Calculations on Y2PTe (R-3m) with HSE yield an E_form of -1.81 eV atom⁻¹. With GGA-PBEsol, we obtain for Pd8Te7Cl (P-3m1) (far pair) a DOS within ~0.4 eV of EF of 0.526 states/eV per atom. With HSE, we obtain for the (100) face of Al3PAs2 (I-4m2) (6.0 Å film) a theoretical Eg (direct) of 1.142 eV. Calculations on a neutral vacancy on the silver sublattice (site 2 of 3) in AlAg2Pd3 (C2/m) (36-atom cell, from the pure elements) with r²SCAN yield a formation energy E_f of 0.41 eV.